{"formula": "rhombohedral TlGaPAs", "sg": "R3m", "case": "(11-20)-oriented surface, 8.3 Å thick layer", "xc": "LDA", "ionization potential [eV]": 5.13}
{"formula": "Cd3HgSeTe3", "sg": "R3m", "xc": "PET-MAD-S 1.6 (machine-learned potential)", "bulk modulus [GPa]": 40}
{"formula": "orthorhombic In2TeS", "sg": "Pmn21", "xc": "PBE", "volume [Å³/atom]": 30.8}
{"formula": "monoclinic Ti4Si3Ge", "sg": "P2/m", "case": "neutral V_Ti center (site 1 of 2), periodic cell with 32 atoms", "xc": "PBE", "density of states within about 0.4 eV of the Fermi level [states/eV per atom]": 0.629}
{"formula": "monoclinic SnGeO4", "sg": "P21/c", "case": "(010)-oriented surface, 7.4 Å thick layer", "xc": "HSE06@PBE", "ionization potential [eV]": 8.71}
{"formula": "trigonal gallium phosphide (GaP)", "sg": "P3m1", "case": "Te_P center, sublattice concentration 1/18", "xc": "LDA", "remark": "doubtful: it includes the strain energy of another functional's geometry", "substitution energy [eV]": 1.31}
{"formula": "monoclinic YScInGaN4", "sg": "P2/m", "xc": "LDA", "elastic Debye temperature [K]": 517.6}
{"formula": "monoclinic potassium lithium silver selenide (KLiAg6Se4)", "sg": "Cm", "xc": "PBEsol", "calculated band gap [eV]": 0.00}